Calculations on the reaction CH3CHCH* → CH2CHCH* + H* on Al/Ni-terminated NiAl(110) with r2SCAN+rVV10//rev-vdW-DF2 (remark: not checked against measurements) yield a ΔE_rxn (species adsorbed separately) of 0.14 eV.

With r2SCAN+rVV10//rev-vdW-DF2, we obtain for cyclo[CCCH2CHCCCH2CH](ads) → CCH2CHCCCH2CHC(ads) on Ir(111) (remark: not checked against measurements) a ΔE_rxn (species adsorbed separately) of -0.73 eV.

With r2SCAN+rVV10//rev-vdW-DF2, we obtain for the reaction CH3C(CH)CH2* → CH3CCH* + CH2* on Cu(111) (remark: not checked against measurements) a ΔE_rxn (species adsorbed separately) of 0.94 eV.

With rev-vdW-DF2, we obtain for surface decomposition of CH3Cl* to CH3* + Cl* on the Al termination of θ-CuAl2(001) (remark: not checked against measurements) a ΔE_rxn (species adsorbed separately) of -1.96 eV.

Calculations on the dissociation of SiClN(C(CH3)(NCH3))(CH3)* into Me-amd* and SiCl* on Ru/Si-terminated RuSi(110) (CsCl structure) (Me-amd: N,N'-dimethylacetamidinate) with optB88-vdW//rev-vdW-DF2 (remark: not checked against measurements) yield a ΔE_rxn (species adsorbed separately) of 0.46 eV.

With RPBE//rev-vdW-DF2, we obtain for the reaction Al(CH3)(Cp)* → Al(Cp)* + CH3* on Al-terminated Al3Ti(110) (remark: this method puts whole depositions too far uphill) a ΔE_rxn (species adsorbed separately) of -0.21 eV.

With optB88-vdW//rev-vdW-DF2, we obtain for the reaction Ti(C6H6)* → Ti(cyclo[CCHCHCHCHCH])* + H* on Si-terminated C54-TiSi2(111) (remark: this method puts whole depositions too far uphill) a ΔE_rxn (species adsorbed separately) of 0.52 eV.

Calculations on splitting of surface-bound Rh(CF3C(O)CC(CF3)O)(CO)2 into surface-bound Rh(CO)2 and CF3C(O)CC(CF3)O on rhodium(111) with optB88-vdW//rev-vdW-DF2 (remark: this method puts whole depositions too far uphill) yield a ΔE_rxn (species adsorbed separately) of 0.05 eV.

Calculations on the reaction CN* → C* + N* on Si-terminated hexagonal MoSi2(10-11) with RPBE//rev-vdW-DF2 (remark: not checked against measurements; the surface itself rearranges) yield a ΔE_rxn (species adsorbed separately) of 0.17 eV.

Calculations on the reaction Si-CH3 + NH3 → Si-NH2 + CH4 of one molecule with one Si-CH3 bond in non-crystalline SiCN hydrogenated to 39 at.% H (cell formula Si36N22C28H54) (at a typical Si–C linkage of 1.87 Å, target Si bonded to 2 N and 2 C, leaving C to 3 H and 1 Si, with Si–C–X angles of 110°, 111° and 113°) with r2SCAN+rVV10 (remark: this method missed its lab check on reaction energies; the glass is a bond-switching model) yield an energy change on reaction (starting from the free gas and the empty glass, by-product lost to the gas phase, negative if energetically favoured) of -0.76 eV.

With HSE06-D3(BJ)//r2SCAN+rVV10, we obtain for the ligand transfer F* + AlCl(CH3)2 → Cl* + AlF(CH3)2, which hands Cl to a top Al atom (originally bonded to 3 O and 3 F) on fluorine-passivated α-Al2O3(0001) with 15.3 fluorine atoms per nm² (surface area of 1.37 nm² per cell) (remark: not checked against measurements; a surface atom is also pulled from its site) a final-state energy before desorption, relative to the separated reactants of 0.68 eV.

With optB88-vdW//rev-vdW-DF2, we obtain for the reaction MoCp(NH)* → MoCpN* + H* on Mo/N-terminated β-Mo2N(001) (remark: this method puts whole depositions too far uphill) a ΔE_rxn (species adsorbed separately) of 0.48 eV.

With RPBE//r2SCAN+rVV10, we obtain for the reaction P (second layer) + Ge (top layer) → P (top layer) + Ge (second layer) (direct exchange between the top two layers; the two bonded atoms swap places directly, with no adatom or vacancy to help) on clean Si(001)-2×1 whose outermost atomic layer is Ge (A = 2.36 nm² per surface cell) (remark: not checked against measurements) an energy change of the reaction of -0.02 eV.

With RPBE//rev-vdW-DF2, we obtain for the decomposition of chemisorbed or physisorbed CH3CHCH2 to surface-bound CH2CHCH2 and H on Co/Si-terminated CoSi(100) (remark: not checked against measurements) a ΔE_rxn (species adsorbed separately) of 0.23 eV.

With optB88-vdW//r2SCAN+rVV10, we obtain for the reaction Si-H* + SiH3(NSi2H6) → Si-SiH3* + disilazane on H-terminated Si(100)-(2×1), one H per surface dimer atom (A = 1.18 nm² per cell) (remark: not checked against measurements) a ΔE, separated reactants → adsorbed products of -0.17 eV, a reaction energy from the separated reactants to the separated products of 0.20 eV and an E_des of the gaseous product of 0.37 eV.

Calculations on the reaction O-H* + SiMe2(nBu)(NMe2) → O-SiMe2(nBu)* + HNMe2 (SiMe2(nBu)(NMe2) = butyl(dimethylamino)dimethylsilane) on methylated a-SiO2 (SiOCH model) with 2.8 Si-CH3 and 1.4 OH per nm² (A = 1.45 nm² per cell) with ωB97M-V//r2SCAN+rVV10 with a CCSD(T) cluster correction (remark: not checked against measurements; one patch of a glass that a learned potential made; the slab may have a lower form) yield a ΔE, separated reactants → adsorbed products of -1.65 eV, a reaction energy from the separated reactants to the separated products of -1.37 eV and an E_des of the gaseous product of 0.28 eV.

With RPBE//rev-vdW-DF2, we obtain for the reaction CH3C(CH3)CHC(CH3)CH3* → Hdmpd* + H* on Ru(10-15) (Hdmpd: 2,4-dimethyl-1,3-pentadiene) (remark: not checked against measurements) a ΔE_rxn (species adsorbed separately) of -0.53 eV.

Calculations on the reaction 2 As (top layer) → As2(g) + a dimer vacancy (desorption of a group V dimer) at the two atoms of one dimer (bare As and bare As) on clean β2(2×4) reconstruction of InAs(001) (at a top dimer, A_cell = 2.96 nm²) with HSE06-D3(BJ)//r2SCAN+rVV10 (remark: not checked against measurements; for the first to leave a perfect terrace) yield a reaction energy to the separated products of 3.29 eV.

With optB88-vdW//rev-vdW-DF2, we obtain for the reaction CH3I* → CH3* + I* on Mo(111) (remark: not checked against measurements) a ΔE_rxn (species adsorbed separately) of -2.17 eV.

With rev-vdW-DF2//r2SCAN+rVV10, we obtain for the reaction Hf(OiPr)4 → C12H27HfO4* + H* (by C-H scission; Hf(OiPr)4 = tetraisopropoxohafnium) at a full inhibitor layer of (dimethylamino)trimethylsilane (bound by SiMe3(NMe2) → SiC5H14N* + ½ H2; 2.0 per nm²) on pristine W(110) (A = 1.48 nm² per cell) (remark: not checked against measurements; the inhibitors move aside, over an unknown barrier) a ΔE, separated reactants → adsorbed products of -0.03 eV.

Calculations on the reaction N-AlMe2* + N → N-AlMe(CH2)* + NH (hydrogen abstraction by a radical; following N-H* + AlMe3 → N-AlMe2* + CH4; the grafted Al is bonded to one N and one NH2 of the surface) on AlN(10-10) with every surface Al capped by one NH2 and every surface N by one H (in-plane supercell area of 0.93 nm²) with RPBE//r2SCAN+rVV10 (remark: not checked against measurements) yield a reaction energy from separated reactants to separated products of 0.47 eV, a reaction energy ΔE from non-interacting reactants to adsorbed products, desorption not included of 0.52 eV and an E_des of the gas-phase product of -0.05 eV.

Calculations on the decomposition of chemisorbed or physisorbed CHOH to surface-bound COH and H on Al/Rh-terminated RhAl(110) with optB88-vdW//rev-vdW-DF2 (remark: not checked against measurements) yield a ΔE_rxn (species adsorbed separately) of -0.13 eV.

Calculations on the reaction SiI3OC(CH3)(CHC(CH3)(O))* → acac* + SiI3* on Si-terminated CoSi2(111) (acac: acetylacetonate) with RPBE//rev-vdW-DF2 (remark: not checked against measurements; a lower, chelated state may have been missed) yield a ΔE_rxn (species adsorbed separately) of -0.96 eV.

Calculations on the reaction Ta(NMe2)5 → Ta(NMe2)4* + NMe2* (Ta(NMe2)5 = pentakis(dimethylamido)tantalum) on pristine Co(0001) (A = 0.84 nm² per cell) with r2SCAN+rVV10 (remark: not checked against measurements) yield an energy change from isolated reactants to adsorbed products, surface annealed of -1.38 eV.

Calculations on hydrogen transfer from adsorbed NH3 to the Si-terminated TiSi(210) surface (b < c < a setting) to form adsorbed NH2 with rev-vdW-DF2 (remark: not checked against measurements) yield a ΔE_rxn (species adsorbed separately) of 0.22 eV.

Calculations on the reaction Si-CH3 + H2O → Si-OH + CH4 of one molecule with one Si-CH3 bond in OSG (SiCOH) with one methyl group per Si atom (modeled as Si22C22O33H66) (one bond chosen for product stability, 1.83 Å long, coordination 3 O + 1 C at the attacked Si and 3 H + 1 Si at the leaving C, angles to the bond at that C 108°, 111°, 113°) with r2SCAN on r2SCAN+rVV10 geometries (remark: the same calculation in r2SCAN+rVV10 missed its lab check on reaction energies; the glass is a bond-switching model) yield an energy change on reaction (starting from the free gas and the empty glass, by-product lost to the gas phase, negative if energetically favoured) of -1.49 eV.

Calculations on H elimination from adsorbed cyclo[CH2CH2CH2CH2CH] to adsorbed cyclo[CH2CH2CH2CHCH] plus adsorbed H on the Si-terminated NiSi2(111) surface with optB88-vdW//rev-vdW-DF2 (remark: not checked against measurements) yield a ΔE_rxn (species adsorbed separately) of 0.36 eV.

Calculations on the reaction N-H* + Mo(MeCp)(CO)2(NO) → N-Mo(CO)2(NO)* + MeCpH (Mo(MeCp)(CO)2(NO) = dicarbonyl(methylcyclopentadienyl)(nitrosyl)molybdenum) on amorphous Si3N4 with 4.3 NH2 and 4.3 NH per nm² (1.16 nm² cell) with ωB97M-V//r2SCAN+rVV10 (remark: not checked against measurements; its edge-sharing tetrahedra may be unusually reactive; one patch of a glass that a learned potential made; the slab has a lower form) yield a ΔE, separated reactants → adsorbed products of 0.34 eV, a reaction energy from the separated reactants to the separated products of 0.87 eV, a ΔE_rxn (separated reactants → separated products, surface annealed) of 0.45 eV and an E_des of the gaseous product of 0.53 eV.

Calculations on the reaction Ta(NH)I2* → Ta(NH)I* + I* on N-terminated ε-TaN(10-11) with optB88-vdW//rev-vdW-DF2 (remark: this method puts whole depositions too far uphill) yield a ΔE_rxn (species adsorbed separately) of -0.10 eV.

Calculations on the reaction Si-C + H2 → Si-H + H-C of one molecule with one Si-C bond in Si42C10O64 model of amorphous silicon oxycarbide containing 9 at.% carbon and no hydrogen (mean value for 3 representative bonds) with PBE0-D3(BJ) on r2SCAN+rVV10 geometries (remark: the same calculation in r2SCAN+rVV10 missed its lab check on reaction energies; the glass is a bond-switching model) yield a ΔE_rxn (vs. free molecule + empty glass, negative = favourable) of 1.04 eV.

With r2SCAN+rVV10//rev-vdW-DF2, we obtain for *SiBr2N(CH3)2 → *SiBrN(CH3)2 + *Br on TaSi2(10-12) (Si-terminated) (remark: not checked against measurements) a ΔE_rxn (species adsorbed separately) of -0.45 eV.

With optB88-vdW//r2SCAN+rVV10, we obtain for the reaction [C6H5S]* + Ru(EtCp)2 → EtCp* + [C6H5S]Ru(EtCp) (Ru(EtCp)2 = bis(ethylcyclopentadienyl)ruthenium) at a full inhibitor layer of benzenethiol (bound by PhSH → C6H5S* + ½ H2; 2.8 per nm²), less one molecule per cell, on bare TiN(100) surface (A = 1.78 nm² per cell) (remark: not checked against measurements) a reaction energy from the separated reactants to the separated products of 2.81 eV.